DFT results

Within r2SCAN+rVV10 with HSE06 band edges, a substitutional barium impurity at the potassium site in CdKSb (P4/nmm) (remark: further charges may be stable) is found to have a (0/1+) donor level above the valence band of 0.36 eV and a (0/1+) donor level below the conduction band of 0.01 eV. the PtMgCe (10-11) surface (P-62m) (Mg-terminated, with Ce beneath and, on the other side, Ce-terminated, with Mg beneath) was studied in r²SCAN, where its mean specific surface energy equals 1.11 J/m² and its azimuthally averaged mean surface stress (tensile > 0) equals 1.3 N/m. Pb vacancy in NaPbB5O9 (P21/c) (in the growth that favours it most) was studied in r2SCAN with HSE06 band edges, where its formation energy (charge +1, Fermi level at VBM) equals 2.83 eV, its formation energy (charge -1, Fermi level at VBM) equals 4.34 eV and its formation energy (charge -2, Fermi level at VBM) equals 7.20 eV. A substitutional strontium impurity at the silver site in CdCuAgGeSe4 (I-4) was studied in HSE06 (remark: further charges may be stable), where its (0/1+) donor level above the valence band equals 0.81 eV and its (0/1+) donor level below the conduction band equals 0.00 eV.